ordered Ga1.5Al0.5NP (Cm), (010) facet, slab thickness = 7.0 Å by HSE06@PBE -> electron affinity (EA) 3.46 eV
InBP2 (P3m1), (11-20) facet, slab thickness = 7.3 Å by LDA -> electron affinity (EA) 4.50 eV
ordered In0.5Ga0.5Sb0.5As0.5 (R3m), (11-20) facet, slab thickness = 4.3 Å by PBE+D3(BJ) -> electron affinity (EA) 3.70 eV
SrH2, (111) film, thickness t ≈ 10 Å by PBE -> electron affinity (EA) 2.48 eV
GaTaC2 (R3m), (11-20) facet, slab thickness = 8.6 Å by PBEsol -> electron affinity (EA) 3.74 eV
ordered Ga0.4Al0.6Sb (C2), (100) facet, slab thickness = 14.6 Å by PW91 -> electron affinity (EA) 4.02 eV
2H-AuAlO2 (P6_3/mmc), (11-20) facet, slab thickness = 7.3 Å by PBE -> electron affinity (EA) 4.10 eV
CdZnSe2 (R3m), (11-20) surface, 4.2 Å film by PBE -> electron affinity (EA) 3.73 eV
CrSiTe3, sheet by WC -> electron affinity (EA) 4.51 eV
In5N4As (Imm2), (100) facet, slab thickness = 3.7 Å by AM05 -> electron affinity (EA) 3.71 eV
CaCuP (P6_3/mmc), (11-20) facet, slab thickness = 8.0 Å by PBEsol -> electron affinity (EA) 2.91 eV
Sb2Te3 (R-3m), sheet, number of layers: 2 by r²SCAN+D4 -> electron affinity (EA) 4.17 eV
Zn3O2S (Imm2), (100) facet, slab thickness = 5.2 Å by PBE -> electron affinity (EA) 4.12 eV
GeS2 (P3221), (0001) surface, 9.2 Å film by LDA -> electron affinity (EA) 5.44 eV
GeAsSe, gallium dopant on a germanium site (site 2 of 2) in a sheet, 1 of 8 replaced by r²SCAN+D3(BJ) -> electron affinity (EA) 5.81 eV
ordered In0.5Al0.5N (Pmc2_1), (010) facet, slab thickness = 5.8 Å by PBEsol -> electron affinity (EA) 4.06 eV
ordered GeSe0.5Te0.5 (P2_1/m), sheet, number of layers: 2 by revTPSS (remark: doubtful: the cells may differ in a second way, such as a distortion that only some of them made, so their differences needn't come from the stated change) -> electron affinity (EA) 3.84 eV
ordered Hf0.5Zr0.5Se2 (C2/m), sheet, number of layers: 3 by PBE+D3(BJ) -> electron affinity (EA) 5.19 eV
Mo2SeS3, sheet by PBE+rVV10L -> electron affinity (EA) 4.00 eV
MgGeN2 (P3m1), (11-20) facet, slab thickness = 4.8 Å by PBEsol -> electron affinity (EA) 4.41 eV
MoAsBr (R3m), sheet, number of layers: 1 by HSE06@PBE (remark: doubtful) -> electron affinity (EA) 4.70 eV
ordered Sb2Se0.5Te2.5 (C2/m), sheet, number of layers: 2 by HSE06@PBE -> electron affinity (EA) 4.27 eV
CdZn4Se5 (R3m), (11-20) surface, 4.0 Å film by PBEsol -> electron affinity (EA) 3.54 eV
Cu3In2AlO6 (C2/m), (100) facet, slab thickness = 21.4 Å by PBE -> electron affinity (EA) 5.48 eV
ordered Si0.5Ge0.5 (P-3m1), (11-20) facet, hydrogen-terminated film, 9.9 Å thick by HSEsol -> electron affinity (EA) 3.30 eV
TiCl3, sheet by PBE -> electron affinity (EA) 5.13 eV
ordered WS1.5Te0.5 (Pmn2_1), sheet, number of layers: 2 by optB88-vdW (remark: doubtful) -> electron affinity (EA) 5.31 eV
Zr3Cl4F2, sheet by PBEsol+SOC -> electron affinity (EA) 2.93 eV
α-PbO2-type TiO2, (010) facet, slab thickness = 11.0 Å by HSE06 -> electron affinity (EA) 4.01 eV; vs measured: TiO2 (phase not stated): electron affinity = 4.2 eV (approximate, solar cell photoanode)
ordered W0.5Mo0.5STe (Cm), sheet, number of layers: 1 by PBEsol (remark: doubtful) -> electron affinity (EA) 3.28 eV
ordered In0.75Ga0.25Se (Cm), sheet, number of layers: 2 by PBE+D3(BJ) (remark: doubtful) -> electron affinity (EA) 4.46 eV
ZnWO4 (P2/c), (001) facet, slab thickness = 7.5 Å by PBEsol -> electron affinity (EA) 5.06 eV